Calculated properties

LC-ωPBE-D3(BJ)/SMD//B3LYP-D4 run on In–O bond cleavage in In(OH)2(H2O)-OIn(OH)2(H2O) (a cluster model of In2O3) by OH⁻ in aqueous solution, 3 more waters included explicitly, 1 mol dm⁻³ etchant, proceeds by hydrolysis (remark: this method missed its lab check; the metal has fewer neighbors than in many solids, so may react far more easily than its film; the metal may hold too few waters; ωB97M-V's barriers on metals are below measured ones; forms with a further bridge, which can be much lower, were left out) finished: Gibbs free energy barrier at 25 °C (largest rise from the reactants or any preceding minimum) = 22.4 kJ mol⁻¹, decadic logarithm of the Eyring–Polanyi rate per bond in s⁻¹ at 25 °C with etchant at 1 mol dm⁻³ = 8.9
transition-state theory on r2SCAN+rVV10 run on clean (110) surface of tungsten, reaction Hf(MeCp)2Me(OMe) → C14H19HfO* + H* (by C-H scission; Hf(MeCp)2Me(OMe) = methoxo(methyl)bis(methylcyclopentadienyl)hafnium) at a full inhibitor layer of ethanol (bound by EtOH → C2H5O* + ½ H2; 6.7 per nm²), 1.48 nm² supercell, gas pressure 10 Pa (remark: not checked against measurements; a product has no bond to the surface, and might desorb; an unconfirmed saddle; assumes that the H is carried off; its electronic state is in doubt; the inhibitors move aside, over an unknown barrier; with estimated vibrations) finished: log10 of the site-normalised net rate (s⁻¹) at 150 °C, parallel reactions not considered = -26.2, log10 of the site-normalised net rate (s⁻¹) at 250 °C, parallel reactions not considered = -22.1, log10 of the site-normalised net rate (s⁻¹) at 350 °C, parallel reactions not considered = -19.2
r2SCAN+rVV10//rev-vdW-DF2 run on SiH3SiH2* → SiH3* + SiH2* on Ru(10-15) (remark: not checked against measurements; an adsorbate has partly split) finished: surface reaction energy ΔE, each adsorbate in its own cell = -0.57 eV
DFT (r2SCAN) run on Ta2N [P-31m], Sn on Ta's site (remark: not checked against measurements) finished: solution energy of Sn relative to bulk Sn and bulk Ta = 3.68 eV
optB88-vdW//rev-vdW-DF2 run on CCCCC* fragmentation step giving CCC* + C2* on a NiAl(110) slab with an Al/Ni mixed termination (remark: not checked against measurements) finished: surface reaction energy ΔE, each adsorbate in its own cell = 0.06 eV
ωB97X-D3(BJ) run on gaseous RuH(SiH3)(CO)3 finished: total dipole moment = 2.18 D
a mean-field microkinetic model on r2SCAN+rVV10//rev-vdW-DF2 (worse than guessing on published processes) run on thermal ALD of Al3Ti on Al-terminated Al3Ti(110) from TiCl4, then Al(CH3)2Cl, then H2, doses: 10 Pa for 2 s then 100 Pa for 10 s then 100 Pa for 10 s, with 5 s purges (remark: this model missed its lab check; saturation is unsure, as dense layers rebuild the surface; the cycles deposit an excess of the co-reactant's metal, with solid C favoured; the amount may depend on the film's assumed reach; the co-reactant alone keeps depositing its own metal) finished: net growth per cycle (GPC) of Al at 400 °C = 98 atoms/nm², net growth per cycle (GPC) of Ti at 400 °C = 0.00 atoms/nm²
r2SCAN + SOC run on PtLuGe [Pnma, No. 62], r2SCAN-optimized geometry with lattice parameters b < a < c finished: average Fermi velocity = 5.96 ×10⁵ m/s
r2SCAN + harmonic transition-state theory run on an O vacancy near the interface of HfO2 on Si(001), 1.1 Å into the amorphous HfO2 from interface 1, the upper (001) face of Si against HfO2, total charge +1, reaction: H in the O vacancy → the vacancy + H on a nearby anion (remark: one path at one site in one model; the products have a lower arrangement; only H's modes are counted; no tunnelling; not checked against measurements) finished: kH/kD for the reverse reaction at 125 °C = 4.6, kH/kD for the reverse reaction at 400 °C = 2.6
transition-state theory on r2SCAN+rVV10 run on OH-terminated a-WO3 (4.1 OH/nm²) as a model for tungsten native oxide, reaction C3H9OSi* + H2 → C3H10OSi + H* at a full inhibitor layer of (dimethylamino)trimethylsilane (bound by SiMe3(NMe2) + H* → SiC3H9* + C2H7N; 2.7 per nm²), 1.46 nm² supercell, gas pressure 10 Pa (remark: this method missed its lab check on layers' densities and losses; one patch of a glass that a learned potential made; the loss may only thin the layer; with estimated vibrations) finished: log10 of the site-normalised net rate (s⁻¹) at 150 °C, parallel reactions not considered = -25.2, log10 of the site-normalised net rate (s⁻¹) at 250 °C, parallel reactions not considered = -19.9, log10 of the site-normalised net rate (s⁻¹) at 350 °C, parallel reactions not considered = -16.4, log10 of the site-normalised net rate (s⁻¹) at 450 °C, parallel reactions not considered = -13.8
r2SCAN+rVV10 run on Zn/Hf co-substituted wurtzite AlN with cation-site fractions of 8.33% Zn and 8.33% Hf, stress-free, single Al40Zn4Hf4N48 special quasirandom structure, lowest-barrier path found without constraints for polarization reversal in 48 formula units (remark: not checked against measurements) finished: polarization switching barrier = 83.5 meV per formula unit
r2SCAN+rVV10 run on BuSH adsorbed on bare CoSi2(111), ending in a Si-Co-Si trilayer, coverage 0.91 per nm², intact finished: Bader net charge on the adsorbed molecule or its fragments = 0.09 e, Δφ upon adsorption = -0.96 eV
DFT (LDA) run on monoclinic (P21/c) ZrO2, clamped to the polar phase's (101) plane at -2% biaxial strain, in its own lowest orientation (remark: not checked against measurements; the monoclinic phase is strongly distorted) finished: computed band-gap energy = 4.17 eV
HSE06 on r2SCAN geometries run on amorphous mixed oxide of indium, gallium and zinc in the atomic proportions 1:2:1, O atom (bonded to 1 In and 2 Ga; 3.08 Å from the defect) at an O vacancy holding two H (charge 0; as two H on metals; the missing O was bonded to 1 In, 2 Ga and 1 Zn; nearest metals Zn at 1.9 Å, Ga at 2.0 Å, In at 2.2 Å, Ga at 3.0 Å and Ga at 3.2 Å) (remark: such values missed their lab check; a learned potential made the glass; includes a lasting rearrangement of the glass) finished: ¹⁷O QCC (C_Q) = 6.05 MHz
DFT (PBEsol) run on GaN [P63mc, No. 186], wurtzite, under a constant hydrostatic tensile stress of 2 GPa finished: lattice parameter along the a axis = 3.197 angstrom, c = 5.209 angstrom
HSE06 on r2SCAN+rVV10 geometries run on freestanding (101)-oriented HfO2 thin film 8 cation layers thick, cut from the ferroelectric orthorhombic Pca2_1 phase, polar axis [001], positive face: F⁻ added, negative face: O → F, 1 each per 36 Å² (remark: not checked against measurements; the k-mesh can miss a band edge) finished: electron affinity from the bulk CBM at the positive polar surface = 1.77 eV, electron affinity χ of the negatively poled surface, referenced to the bulk conduction band minimum = 2.35 eV